{"compound": "KNbS6", "space_group": "Cc, no. 9", "method": "r²SCAN", "magnitude of CQ(Nb) [MHz]": 26.1, "highest Nb NQR frequency [MHz]": 4.18}
{"compound": "TlBaIO6", "space_group": "P-31c, no. 163", "method": "r²SCAN", "magnitude of CQ(O) [MHz]": 8.49, "highest O NQR frequency [MHz]": 2.43}
{"compound": "Ti3Ru2Pd", "space_group": "P4/mmm, no. 123", "method": "r²SCAN", "magnitude of CQ(Pd) [MHz]": 30.8, "highest Pd NQR frequency [MHz]": 9.25}
{"compound": "CaCu2F6", "space_group": "I4/mmm, no. 139", "method": "r2SCAN+U", "magnitude of CQ(Cu) [MHz]": 113, "highest Cu NQR frequency [MHz]": 56.4}
{"compound": "CaSc2O4", "space_group": "Cmcm, no. 63", "method": "r²SCAN", "magnitude of CQ(Sc) [MHz]": 16.3, "highest Sc NQR frequency [MHz]": 3.33}
{"compound": "RbLi6IrO6", "space_group": "R-3m, no. 166", "method": "r²SCAN", "magnitude of CQ(Li) [MHz]": 0.189, "highest Li NQR frequency [MHz]": 0.096, "electric field gradient Vzz at O [×10²¹ V/m²]": 9.53, "asymmetry parameter η of the O EFG tensor": 0.41, "magnitude of CQ(O) [MHz]": 5.90, "highest O NQR frequency [MHz]": 1.72}
{"compound": "MgHfRhIn", "space_group": "P4mm, no. 99", "method": "r²SCAN", "magnitude of CQ(In) [MHz]": 34.9, "highest In NQR frequency [MHz]": 5.81}
{"compound": "Sc3HfZr", "space_group": "C2/m, no. 12", "method": "r²SCAN", "magnitude of CQ(Zr) [MHz]": 26.6, "highest Zr NQR frequency [MHz]": 7.55}
{"compound": "BaAu2As4", "space_group": "Fddd", "method": "r2SCAN+rVV10", "magnitude of CQ(As) [MHz]": 126, "highest As NQR frequency [MHz]": 65.9}
{"compound": "ScSbTe", "space_group": "I4/mmm, no. 139", "method": "r2SCAN+rVV10", "magnitude of CQ(Sb) [MHz]": 430, "highest Sb NQR frequency [MHz]": 129, "electric field gradient Vzz at Te [×10²¹ V/m²]": -4.13, "asymmetry parameter η of the Te EFG tensor": 0.00}
{"compound": "Sr2LaZn9", "space_group": "R-3m, no. 166", "method": "r²SCAN", "magnitude of CQ(La) [MHz]": 38.9, "highest La NQR frequency [MHz]": 8.33}
{"compound": "MnCrO3", "space_group": "P-1, no. 2", "method": "r2SCAN+U", "magnitude of CQ(Cr) [MHz]": 3.54, "highest Cr NQR frequency [MHz]": 1.96}